Calculated properties

Task: estimate the r2SCAN-D4//PBE0-D3(BJ) result for the gas-phase reaction Zr(MeCp)2Me(OMe) + HF → Zr(MeCp)2MeF + MeOH (remark: not checked against measurements).
Answer: reaction enthalpy ΔHr at T = 298 K -52.8 kJ/mol

Task: estimate the ωB97M(2)//PBE0-D3(BJ) result for the gas-phase reaction WOCl3 → WOCl2 + Cl (remark: a ground state's spin is unsure).
Answer: reaction enthalpy ΔrH at T = 298 K 365.4 kJ/mol

Q: What does ωB97M-V//PBE0-D3(BJ) give for the gas-phase reaction Br2 → 2 Br (remark: not checked against measurements)?
A: The reaction enthalpy ΔrH at T = 298 K is 173.9 kJ/mol.

Task: estimate the CCSD(T)//PBE0-D3(BJ) result for the gas-phase reaction CH3CHNCH3 → CH3CHNCH2 + H (remark: not checked against measurements).
Answer: reaction enthalpy ΔrH at T = 298 K 373.0 kJ/mol

Q: What does r2SCAN-D4//ωB97X-D3(BJ) give for the protonolysis channel of the gas-phase MoF6 + (CH3)3CNH2 reaction leading to Mo((CH3)3CNH)F5 + HF (remark: the same calculation in ωB97M-V missed its lab check on transition metals' reaction enthalpies)?
A: The enthalpy change of the reaction at 298 K is 16.0 kJ/mol.

Q: What does r2SCAN-D4//ωB97X-D3(BJ) give for the insertion channel of the gas-phase SiCl2 + ScBr3 reaction leading to Sc(SiBrCl2)Br2 (remark: the same calculation in ωB97M-V missed its lab check on transition metals' reaction enthalpies; the bond is only partly broken in the product)?
A: The enthalpy change of the reaction at 298 K is -102.5 kJ/mol.

Task: estimate the PW6B95-D3(BJ)//ωB97X-D3(BJ) (ωB97X-V for some structures) result for the bimolecular gas-phase addition step H2 + RuOF4 → RuH(OH)F4 (remark: not checked against measurements; spin-contaminated; a species has a lower, rearranged form).
Answer: enthalpy change of the reaction at 298 K 55.6 kJ/mol

Task: estimate the ωB97M-V//PBE0-D3(BJ) result for the gas-phase reaction Hf(nPr)(OMe)3 → HfH(OMe)3 + propene (remark: not checked against measurements).
Answer: reaction enthalpy ΔHr at T = 298 K 104.2 kJ/mol, reaction Gibbs free energy at 298 K and 1 bar 57 kJ/mol, reaction Gibbs free energy at 500 K and 1 bar 21 kJ/mol and reaction Gibbs free energy at 700 K and 1 bar -14 kJ/mol